Simulation summary

Crystal; System; Functional; Remark; Gibbs energy barrier at 25 °C (largest rise from the reactants or any minimum reached first) [kJ/mol]; Log10 of the Eyring rate per bond in s⁻¹ (25 °C, 1 mol/L of etchant)
the aqueous oxidation of the Ge-Si bond of Ge(SiH3)(OH)2-SiH3 (a cluster model of SiGe) by HO2⁻; 3 further explicit waters, etchant at 1 mol/L, multistep oxidation; r2SCAN-D4/SMD//B3LYP-D4; "this method missed its lab check; another path, with a much lower barrier, may be taken instead; ωB97M-V's barriers for Ge and SiGe are far above those from measured etch rates"; 20.7; 9.2
OH⁻-mediated Al–N bond breaking in aqueous [Al(OH)3–NH2]⁻ (cluster model for AlN under alkaline conditions); 3 further explicit waters, etchant at 1 mol/L, hydrolysis; ωB97M-V/C-PCM//B3LYP-D4; "this method missed its lab check; continuum solvation is poor at so high a charge; the metal has fewer neighbors than in many solids, so may react far more easily than its film; the metal may hold too few waters; ωB97M-V's barriers on metals are below measured ones"; 3.5; 12.2